| Crystal | Space group | Case | Theory | Remark | Substitution energy [eV] |
|---|---|---|---|---|---|
| Y2PtSi3 | P6/mmm | Ti(Y) (next to 12 Si), 1-in-8 replacement | SCAN | doubtful: it includes the strain energy of another functional's geometry | 2.25 |
| A15 V3Au | Pm-3n | As(Au), 1-in-8 replacement | DFT (LDA) | doubtful: it includes the strain energy of another functional's geometry | -1.85 |
| Sc2Pd2Sn | P4/mbm | Sb(Sn), 1-in-6 replacement | DFT-HSE06 | doubtful | -0.22 |
| tetragonal BaCu2O2 | I4_1/amd | boron-for-copper substitution, on 1 of 12 sublattice sites | r2SCAN+rVV10 | - | -0.66 |
| zinc polonide | F-43m | Ga(Zn), 1-in-16 replacement | DFT-r2SCAN | doubtful: the k-mesh, or the interpolation on it, may be too coarse | 0.74 |
| Rh3Te8 | R-3 | I(Te) (4-fold site), 1-in-24 replacement | DFT-HSE06 | doubtful: it includes the strain energy of another functional's geometry | 0.88 |
| CuSi2P3 | Cc | As(P) (site 2 of 3), 1-in-18 replacement | DFT (LDA) | doubtful: it includes the strain energy of another functional's geometry | 0.45 |
| Mg12AuIn3 | P4/mmm | Tl(In) (site 1 of 2), 1-in-6 replacement | TM | doubtful: it includes the strain energy of another functional's geometry | 0.21 |
| MoFeIr6 | P4/mmm | Nb(Mo), 1-in-4 replacement | DFT-r2SCAN | not the ground state | -1.21 |
| Ti5Ta3N4 | P4mm | C(N) (site 4 of 4), 1-in-16 replacement | DFT-HSE06 | doubtful: it includes the strain energy of another functional's geometry | 0.53 |
| SrB2PtO6 | R-3 | Ge(B), 1-in-8 replacement | DFT-r2SCAN | - | 4.05 |
| Zr3Cu4Si4 | C2/m | Hf(Zr) (12-fold site), 1-in-9 replacement | PET-OMat-S (machine-learned potential) | - | 0.22 |